DFT results

Crystal & Case & Theory & Remark & Log10 of the equilibrium fractional coverage by the intact molecule, ignoring reactions (250 °C) \\
\hline
bare tungsten(110) & HfI4 adsorbed on a full inhibitor layer of butanethiol (bound by BuSH → C4H9* + S* + ½ H2; 2.7 per nm²), supercell area 1.48 nm², p$_{gas}$ = 10 Pa & transition-state theory on optB88-vdW//r2SCAN+rVV10 & not checked against measurements; with estimated vibrations & -5.7 \\